Computed values

transition-state theory on r²SCAN+rVV10 (no better than guessing on published processes) predicts that the initial uptake of MoO2Br2 with no inhibitor on clean Ru(0001) surface versus an a-SiO2 surface with 4.1 OH groups per nm² (precursor at 10 Pa) (remark: this method missed its lab check on sticking probabilities; first steps on ideal surfaces, not a film's selectivity; one patch of a glass that a learned potential made; the limits are for a further step that takes 1 s or no time; the slab has a lower form; this approach missed its lab check on selectivity; uptake on Ru(0001) may be too high) has a lower bound on the orders of magnitude by which uptake is faster on Ru(0001) than on SiO2 at 250 °C of 2.2, a lower bound on the orders of magnitude by which uptake is faster on Ru(0001) than on SiO2 at 400 °C of 2.8, a lower bound on the orders of magnitude by which uptake is faster on Ru(0001) than on SiO2 at 550 °C of 3.2, an upper bound for the uptake rate on Ru(0001) relative to that on SiO2, as log10, at 250 °C of 4.6, an upper bound for the uptake rate on Ru(0001) relative to that on SiO2, as log10, at 400 °C of 4.7 and an upper bound for the uptake rate on Ru(0001) relative to that on SiO2, as log10, at 550 °C of 4.7.